Within r2SCAN, WMo3 (Cm) is found to have a volume of 15.7 Å³/atom.
Within r2SCAN, Ba2ZrTcO6 (#225) is found to have a volume of 14.0 Å³/atom.